compound, system, method, remark, indium-115 quadrupolar coupling C_Q [MHz]
InGaZnO4 in a low-density amorphous state at 5.24 g/cm³, "In atom (bonded to 4 O and 1 H; to 5 O without the defect; 1.86 Å from the defect) at an O vacancy holding one H (charge +1; as H on metal; the missing O was bonded to 1 In and 2 Zn; nearest metals Zn at 1.8 Å, In at 2.2 Å, Zn at 2.9 Å, Ga at 3.1 Å and Ga at 3.2 Å)", LAK on r²SCAN geometries, "such values missed their lab check, which had only other elements; a learned potential made the glass", 324